CH₃CH₂I* → CH₂CH₂I* + H* step on the (0001) facet of Ru precovered with 0.6 p-cymene per nm², 1.59 nm² cell, cymene: p-cymene | harmonic transition-state theory on optB88-vdW//rev-vdW-DF2 (remark: the same calculation in rev-vdW-DF2 missed its lab check on clean surfaces' barriers; any barrier to entering the layer is left out; the saddle is mainly another motion than the bond's breaking; may be too fast, as any rise to the separated fragments isn't counted; a reactant or product has no intact minimum; further bonds break past the saddle) | decadic logarithm of the reactive sticking coefficient at 300 °C in the absence of blocking by the layer 0.0
reaction IrCp(CO)2* → IrCp(CO)* + CO* on Ir(211) precovered with 5.5 H per nm², 1.82 nm² cell | harmonic transition-state theory on r2SCAN+rVV10//rev-vdW-DF2 (remark: the same calculation in rev-vdW-DF2 missed its lab check on clean surfaces' barriers; may be too fast, as any rise to the separated fragments isn't counted) | decadic logarithm of the reactive sticking coefficient at 300 °C in the absence of blocking by the layer 0.0
the reaction Mo(PhEt)2* → Mo(PhEt)* + PhEt* on Mo(321) precovered with 9.0 NH per nm², 1.67 nm² cell, PhEt: ethylbenzene | harmonic transition-state theory on RPBE//rev-vdW-DF2 (remark: the saddle has no imaginary mode on a rigid slab; the layer rearranges into a higher form than its reference, and a lower one may exist; the search may have missed a lower arrangement of the layer; getting through the layer probably has a higher barrier; may be too fast, as any rise to the separated fragments isn't counted) | decadic logarithm of the reactive sticking coefficient at 300 °C in the absence of blocking by the layer -31.1